According to GGA-PBEsol, monoclinic MgZn2S3 (010) (No. 9) (d_slab = 5.7 Å) has an IP of 5.7 eV.
According to revPBE, anatase-type zirconium dioxide (110) (d_slab = 4.2 Å) has an IP of 5.1 eV.
According to HSE03, trigonal CdZnO2 (11-20) (No. 156) (d_slab = 5.1 Å) has an IP of 6.5 eV.
At the optB88-vdW level, a sheet of Janus SnSSe (No. 156) (layer count 2) (remark: doubtful) shows an IP of 6.6 eV.
At the GGA-PBE level, a (010)-oriented surface of orthorhombic Zn2SnO4 (zinc orthostannate) (No. 55) (d_slab = 14.6 Å) shows an IP of 6.2 eV. Experimentally, Zn2SnO4 (Fd-3m) has an ionisation energy of 7.94 eV.
At the PBE+D3(BJ) level, orthorhombic Ga2AlN3 (010) (No. 44) (d_slab = 4.7 Å) shows an IP of 5.4 eV.
At the DFT-LDA level, a sheet of rhombohedral InSe (indium monoselenide) (No. 160) (layer count 3) (remark: doubtful) shows an IP of 5.6 eV.
At the GGA-PBEsol level, trigonal Si2GeSn (11-20) (No. 156) (H-capped slab of thickness 6.1 Å) shows an IP of 5.1 eV.
At the HSE level, rock-salt lead selenide (110) (No. 225) (d_slab = 8.6 Å) shows an IP of 5.0 eV.
At the GGA-PBE level, the (010) surface of orthorhombic MgGeN2 (Pna21) (6.6 Å film) shows an IP of 5.4 eV.
According to HSEsol, the (100) surface of Ga2AlAs3 (I-4m2) (8.1 Å film) has an IP of 5.6 eV.
At the GGA-PBEsol level, beta-gallium(III) selenide (010) (d_slab = 11.7 Å) shows an IP of 5.4 eV.
According to r²SCAN, monoclinic YSc2In2N5 (110) (No. 12) (d_slab = 9.4 Å) has an IP of 4.1 eV.
According to PBE+D3(BJ), a sheet of InGaSe2 (P-3m1) (2 layers) has an IP of 5.5 eV.
At the r²SCAN level, a sheet of InGaTe2 shows an IP of 5.6 eV.
At the rev-vdW-DF2 level, a sheet of orthorhombic BN (boron nitride) (No. 42) (layer count 5) shows an IP of 6.0 eV.